GGA-PBE predicts that a nanosheet of PbCdBr4 (isotropic in-plane strain of -0.5%) has an E_vac − E_CBM of 3.9 eV.

PBE0@PBE gives a nanosheet of WMo2S4TeSe (isotropic in-plane strain of -3%) (remark: doubtful) an E_vac − E_CBM of 2.9 eV.

PW91 gives a sheet of CrCl3 an E_vac − E_CBM of 5.0 eV.

HSE06@PBE predicts that a nanosheet of PdTe2 (isotropic in-plane strain of +1%) has an E_vac − E_CBM of 3.9 eV.

GGA-PBEsol gives a nanosheet of TlI (isotropic in-plane strain of +2%) an E_vac − E_CBM of 2.7 eV.

GGA-PBE gives a nanosheet of MoSe2 (lattice parameters set to MoS2 values) an E_vac − E_CBM of 3.8 eV.

GGA-PBE gives a nanosheet of BiSb3S6 (uniaxial strain of +2% in the sheet plane, transverse to the shortest primitive vector, no Poisson relaxation) (remark: doubtful) an E_vac − E_CBM of 3.8 eV.

WC gives a nanosheet of SnPtS4 an E_vac − E_CBM of 4.8 eV.

DFT-LDA gives a nanosheet of Bi2S3 (ε_xx = +6%, other strain components zero, x ∥ shortest lattice vector) an E_vac − E_CBM of 5.9 eV.

GGA-PBEsol predicts that a nanosheet of KBiCl4 (lattice parameters set to AgBiCl4 values) has an E_vac − E_CBM of 4.7 eV.

GGA-PBEsol gives a nanosheet of SnGePCl (isotropic in-plane strain of +0.75%) an E_vac − E_CBM of 4.4 eV.

r²SCAN predicts that a nanosheet of ZrSeTe (isotropic in-plane strain of +1.5%) (remark: doubtful) has an E_vac − E_CBM of 4.9 eV.

MS2 gives a sheet of GeBi2Te4 (+3% biaxial strain in its plane) (remark: doubtful) an E_vac − E_CBM of 4.8 eV.

GGA-PBEsol gives a nanosheet of Hf3ZrSe8 (ε_xx = +6%, other strain components zero, x ∥ shortest lattice vector) an E_vac − E_CBM of 5.1 eV.

GGA-PBEsol predicts that a nanosheet of PtSe2 has an E_vac − E_CBM of 4.3 eV.

DFT-LDA gives a nanosheet of BiSbS3 (isotropic in-plane strain of -1.6%) (remark: doubtful) an E_vac − E_CBM of 5.2 eV.

r²SCAN gives a sheet of HfS3 (on the lattice of TiS3) an E_vac − E_CBM of 4.9 eV.

r²SCAN+D3(BJ) predicts that a nanosheet of SnSSe (isotropic in-plane strain of +6%) (remark: doubtful) has an E_vac − E_CBM of 5.3 eV.

HSE06@PBE gives a nanosheet of MoS2 (isotropic in-plane strain of +2.4%) an E_vac − E_CBM of 4.3 eV.

SCAN gives a sheet of BiSbSe3 an E_vac − E_CBM of 4.9 eV.

GGA-PBEsol gives a nanosheet of AlN an E_vac − E_CBM of 2.5 eV.

DFT-LDA predicts that a sheet of MgCdCl4 has an E_vac − E_CBM of 4.1 eV.

HSE06@PBE predicts that a sheet of PbZrBr6 (+1.5% biaxial strain in its plane) has an E_vac − E_CBM of 3.6 eV.

WC predicts that a nanosheet of Pb2SSe (remark: doubtful) has an E_vac − E_CBM of 3.1 eV.

r²SCAN gives a nanosheet of W2S3Se (+1% uniaxial strain along the shortest lattice vector) (remark: doubtful) an E_vac − E_CBM of 3.7 eV.

r²SCAN gives a sheet of ZrTiS2Se2 (+0.5% uniaxial strain along a shortest lattice vector) an E_vac − E_CBM of 5.5 eV.

HSE gives a nanosheet of PbCl2 an E_vac − E_CBM of 3.9 eV.

GGA-PBE gives a nanosheet of GeS an E_vac − E_CBM of 3.3 eV.

HSE03 predicts that a nanosheet of Mg2SnBr6 (isotropic in-plane strain of +1.6%) has an E_vac − E_CBM of 3.3 eV.

HSE predicts that a nanosheet of Ge2SSe has an E_vac − E_CBM of 3.0 eV.

GGA-PBE gives a sheet of GaGeTe an E_vac − E_CBM of 4.3 eV.

PW91 predicts that a sheet of Mo2Te3S (remark: doubtful) has an E_vac − E_CBM of 3.7 eV.